Simulation summary

- aminated monoclinic HfO2(001), with 3.8 bridging NH2 and 3.8 bridging OH per nm², after adsorbing 5.7 HCl per nm², 1.05 nm² cell: r²SCAN+rVV10 (remark: a rebuilt layer, which a real surface needn't reach; from a provisional projection; the starting surface has a lower form) mean ICOHP of the intact back bonds to N, O before the modification (surface Hf bonded to 1 Cl of the added atoms) -4.66 eV, mean ICOHP of the intact back bonds to N, O after the modification (surface Hf bonded to 1 Cl of the added atoms) -4.65 eV